Mo(110), with half a layer of O in threefold hollows (2×1), surface Mo atom (bonded to O and 10 Mo, and to N of the adsorbate; 1.1 Å below the adsorbate-free surface's top heavy atom; one of 2 alike) beside reacted Zr(NEtMe)4 (split into C9H24N3Zr (on Mo and O) and C3H8N (on Mo)), coverage 0.55 per nm² / RPBE ΔSCF on r2SCAN+rVV10 geometries (remark: its lab check passed, but had no case like this; other products may be lower) / Mo 3d5/2 BE (vs. E_F, one-point calibration to experiment): 227.96 eV / XPS chemical shift of Mo 3d5/2 from the substrate component: 0.07 eV